{"compound": "PtRh2Ni", "space_group": "P4/mmm", "method": "r²SCAN", "interband contribution to ε2 at 0.5 eV": 117, "interband contribution to ε2 at 0.75 eV": 84, "interband contribution to ε2 at 1 eV": 61, "interband contribution to ε2 at 1.25 eV": 48, "interband contribution to ε2 at 1.5 eV": 43, "interband contribution to ε2 at 2 eV": 27}
{"compound": "ZnAu2Rh", "space_group": "P4/mmm", "method": "r²SCAN", "electron occupation of the 4d subshell per rhodium atom": 8.6, "DOS-weighted average of E − EF over occupied Rh 4d states [eV]": -1.65, "electron occupation of the 5d subshell per gold atom": 9.7, "DOS-weighted average of E − EF over occupied Au 5d states [eV]": -4.49, "electron occupation of the 3d subshell per zinc atom": 10, "DOS-weighted average of E − EF over occupied Zn 3d states [eV]": -7.13}